At the r2SCAN level, Cu(i) in zinc blende BN (charge -1) shows a distance from Cu to B (the nearest B) of 1.73 Å, a stretching force constant between Cu and B (the nearest B) of 22.6 eV/Å², a distance from Cu to N (the nearest N) of 1.78 Å, a stretching force constant between Cu and N (the nearest N) of 22.7 eV/Å², a distance from Cu to N (the 2nd to 3rd nearest N) of 1.82 Å and a stretching force constant between Cu and N (the 2nd to 3rd nearest N) of 16.6 eV/Å².